First-principles data

Compound & Symmetry & Method & Result \\
\hline
LiCe2TiO6 & P21/c & r2SCAN+U & nearest neighbours (Ti–O) 1.95 Å; nearest neighbours (Li–O) 2.10 Å; nearest neighbours (Ce–O) 2.27 Å \\
Cu$_{2}$GaIrSc$_{4}$ & R$\bar{3}$m, #166 & r2SCAN & nearest neighbours (Sc–Ir) 2.74 Å; nearest neighbours (Sc–Cu) 2.77 Å; nearest neighbours (Sc–Ga) 2.85 Å \\
AuGaSe$_{2}$ & C2, #5 & r2SCAN+rVV10 & nearest neighbours (Ga–Se) 2.42 Å; nearest neighbours (Au–Se) 2.47 Å \\
CaCrO$_{7}$P$_{2}$ & P$\bar{1}$, #2 & r2SCAN+U & nearest neighbours (P–O) 1.50 Å; nearest neighbours (Cr–O) 2.03 Å; nearest neighbours (Ca–O) 2.30 Å \\
CaPd$_{2}$Sn$_{3}$ & C2/m, #12 & r2SCAN & nearest neighbours (Pd–Sn) 2.66 Å; nearest neighbours (Ca–Sn) 3.25 Å \\
CrMoSe4 & P-6m2 & r2SCAN+rVV10 & nearest neighbours (Cr–Se) 2.47 Å; nearest neighbours (Mo–Se) 2.53 Å \\
AuCs$_{4}$I$_{7}$ & C2/m, #12 & r2SCAN+rVV10 & nearest neighbours (Au–I) 2.62 Å; nearest neighbours (I–I) 3.07 Å; nearest neighbours (Cs–I) 3.70 Å \\
Br$_{2}$Ca$_{7}$H$_{12}$ & P$\bar{6}$, #174 & r2SCAN & nearest neighbours (Ca–H) 2.22 Å; nearest neighbours (Ca–Br) 3.00 Å \\
F$_{7}$TiY & P2$_{1}$/c, #14 & r2SCAN & nearest neighbours (Ti–F) 1.86 Å; nearest neighbours (Y–F) 2.16 Å \\
PPt$_{5}$Ti & P4/mmm, #123 & r2SCAN & nearest neighbours (Pt–P) 2.45 Å; nearest neighbours (Ti–Pt) 2.78 Å \\
C$_{16}$H$_{16}$N$_{4}$O & P$\bar{1}$, #2 & r2SCAN+rVV10 & nearest neighbours (H–N) 1.03 Å; nearest neighbours (C–H) 1.08 Å; nearest neighbours (C–O) 1.25 Å; nearest neighbours (C–N) 1.29 Å \\
Fe7Al & I4/mmm & r2SCAN & nearest neighbours (Fe–Fe) 2.45 Å; nearest neighbours (Fe–Al) 2.51 Å \\
CsRb2Cl3 & Immm & r2SCAN+rVV10 & nearest neighbours (Rb–Cl) 3.25 Å; nearest neighbours (Cs–Cl) 3.35 Å \\
I$_{5}$PtRb$_{2}$ & Cmmm, #65 & r2SCAN+rVV10 & nearest neighbours (Pt–I) 2.67 Å; nearest neighbours (Rb–I) 3.78 Å \\
AlBiCl$_{4}$Te & I$\bar{4}$, #82 & r2SCAN+rVV10 & nearest neighbours (Al–Cl) 2.12 Å; nearest neighbours (Bi–Te) 2.97 Å \\
ScZnAlGe2 & P3m1 & r2SCAN & nearest neighbours (Zn–Ge) 2.48 Å; nearest neighbours (Al–Ge) 2.52 Å; nearest neighbours (Sc–Ge) 2.79 Å \\